DFT results

* SnAg2SeTe2 (space group No. 36): r2SCAN (remark: without LO-TO splitting) top zone-centre optical mode 196 1/cm
* CuCdLaCa (space group No. 216): PET-OMAD-S (machine-learned potential) (remark: without LO-TO splitting) top zone-centre optical mode 169 1/cm
* ordered InP0.8Sb0.2 (space group No. 8), uniaxial [100] strain of +1%: PBEsol (remark: without LO-TO splitting) top zone-centre optical mode 322 1/cm
* methane (CH4) (space group No. 15), external pressure of 8 GPa: r2SCAN+D3(BJ) (remark: without LO-TO splitting) top zone-centre optical mode 3262 1/cm
* Zn2CdMgSe4 (space group No. 111): r2SCAN (remark: without LO-TO splitting) top zone-centre optical mode 298 1/cm
* SnNbS2Se2 (space group No. 187), external pressure of 2 GPa: r2SCAN+D3(BJ) (remark: without LO-TO splitting) top zone-centre optical mode 375 1/cm
* Mg3HgS3Se (space group No. 160): PBEsol (remark: without LO-TO splitting) top zone-centre optical mode 378 1/cm
* CdAg2GeTe4 (space group No. 82): r2SCAN (remark: without LO-TO splitting) top zone-centre optical mode 211 1/cm